## F/Ge(110) at a coverage of one F on every top-layer Ge atom, etch step (*Ge)(*GeF)2GeF + HCl(g) → (*Ge)(*GeF)GeClF + *GeHF (HCl breaking the Ge-Ge chain bond), computational cell spanning 1.36 nm² in the surface plane
r2SCAN+rVV10 results
Ge-Cl distance at the transition state (a bond that the reaction forms): 2.36 Å
Ge-H distance at the transition state (a bond that the reaction forms): 1.94 Å
Cl-H distance at the transition state (a bond that the reaction breaks): 1.46 Å
Ge-Ge distance at the transition state (a bond that the reaction breaks): 2.95 Å
lower bound on the transition state's imaginary frequency: 550 cm-1